## HfZr3O8 in Amm2
GGA-PBEsol results
distance from Hf to its farthest first-shell neighbor: 2.063 angstrom

## m-HfO2, +1.5% biaxial strain in the (001) plane
GGA-PBEsol results
distance from Hf to its farthest first-shell neighbor: 2.244 angstrom
lattice strain perpendicular to the (001) planes: -1.303 %